First-principles data

According to r2SCAN+rVV10, the band of the antisymmetric Zn-O stretch of O bonded to Al and two Zn (one mode per cell) at the reacting site after the step AlMe2* → AlMe* + Me* (earlier: AlMe3 monomer dissociates at its bond to Me) on clean amorphous InGaZnO<sub>4</sub> surface (cell area 1.2 nm²) (remark: not checked against measurements; one small patch, and a learned potential made the glass; the product may have lower forms) has an integrated IR absorption intensity per cell, polarised along the surface normal of 2.2 km/mol. According to PBEsol, the band of the bend of OH bonded to Si (the 2nd highest in wavenumber of 3 such; one mode per cell) at the reacting site after the step O-H* + O-MoOCl3* → (O)2MoOCl2* + HCl (earlier: MoOCl4 binds at O-H and loses Cl as HCl) on amorphous SiO<sub>2</sub> with a surface OH density of 4.1 nm⁻² (cell area 1.5 nm²) (remark: not checked against measurements; one small patch, and a learned potential made the glass; another conformer than in r2SCAN+rVV10; the product may have lower forms; rough, from few k-points) has an IR intensity per cell summed over both in-plane directions of 190 km/mol. According to PBEsol, the band of the torsion of OH bonded to Hf (mixed with the motion of the slab's own bonds; one mode per cell) at the reacting site before the step O-H* + SiH3(NSi2H6) → O-SiH3* + disilazane on hydroxylated m-HfO<sub>2</sub>(-111) (2.3 terminal OH and 2.3 μ-OH per nm²) (cell area 1.3 nm²) (remark: not checked against measurements; less sure, as it couples to atoms that were held) has an integrated IR absorption intensity per cell, polarised along the surface normal of 29 km/mol. According to r2SCAN+rVV10, the band of the scissor of CH2 bonded to C and Si (one mode per cell) at the reacting site after the step N-H* + Si(nPr)(OMe)3 → N-Si(nPr)(OMe)2* + MeOH on β-Si<sub>3</sub>N<sub>4</sub>(0001) with NH<sub>2</sub> and NH coverages of 6.0 and 6.0 nm⁻² (cell area 1.5 nm²) (remark: not checked against measurements; the product may have lower forms) has an integrated IR absorption intensity per cell, polarised along the surface normal of 1.2 km/mol. According to r2SCAN+rVV10, the band of the C-H stretch of CH bonded to two C and Ru (the lower in wavenumber of 2 such; one mode per cell) at the reacting site after the step Ru(EtCp)2 → C14H17Ru* + H* (Ru(EtCp)2 dissociates at a C-H bond of an ethyl's CH3) on Ir(111) with a (2×2) O adlayer at quarter-monolayer coverage in fcc hollows (cell area 1.0 nm²) (remark: not checked against measurements; the product may have lower forms) has an integrated IR absorption intensity per cell, polarised along the surface normal of 1.8 km/mol. According to PBEsol, the band of the rock of CH3 bonded to C (mixed with the motion of the slab's own bonds; skeletal bend at Mo bonded to three N and Si; the 5th highest in wavenumber of 5 such; one mode per cell) at the reacting site after the step Si-H* + Mo(NtBu)2(NMe2)2 → Si-Mo(NtBu)2(NMe2)* + HNMe2 on H/Si(100)-(2×1) at 1 ML coverage (one H on each dimerized Si) (cell area 1.2 nm²) (remark: not checked against measurements; the product may have lower forms; less sure, as it couples to atoms that were held; rough, from few k-points) has an IR intensity per cell summed over both in-plane directions of 0.1 km/mol. According to rev-vdW-DF2, the band of the skeletal bend at CH bonded to two C and Rh (mixed with the antisymmetric Rh-C stretch of CH bonded to two C and Rh; Rh-C stretch of CH bonded to two C and Rh; the 3rd highest in wavenumber of 3 such; one mode per cell) at the reacting site after the step RuCp2 → Ru(C5H5)* + C5H5* on bare Rh(111) (1.0 nm² cell) (remark: not checked against measurements; the product may have lower forms) has an integrated IR absorption intensity per cell, polarised along the surface normal of 0.0 km/mol. According to r2SCAN+rVV10, the band of the bend of GeH bonded to three Ge (4 modes per cell) at the reacting site before the step SiH3* → SiH* + H2(g) (at two bonded surface atoms (Ge-SiH3 and Ge-H)) on otherwise H-covered Ge(110) (1.4 nm² cell) (remark: not checked against measurements) has an integrated IR absorption intensity per cell, polarised along the surface normal of 1.4 km/mol.